Calculated properties

* NiAuS2 (No. 13): GGA-PBEsol mean bond length between the Ni site and its 6 nearest neighbours 2.266 Å